Compound; Functional; Remark; Thermochemical threshold at 0 K [eV]
electron-attachment-induced cleavage of vapor-phase WBr4 into neutral WBr3 and the atomic bromine anion; r2SCAN-D4//ωB97X-D3(BJ); not checked against measurements; 0.16